DFT results

GFN1-xTB (tight binding) gives rutile RuO2 (-0.75% biaxial strain in the (001) plane) an energy relative to the unstrained cell of 0.826 meV/atom and a mean in-plane stress, positive in tension of -2.263 GPa. GGA-PBEsol gives Sc3PtZn3Si2 in P-62m a lowest optical phonon at the zone centre (negative if imaginary) of 110.0 cm⁻¹, a resistivity from phonons at 300 K (in the basal plane) of 38.63 μΩ cm, a resistivity from phonons at 300 K (along c) of 35.53 μΩ cm, an electron-phonon coupling constant λ of 0.304 and an electrons' mean free path at 300 K of 6.467 nm.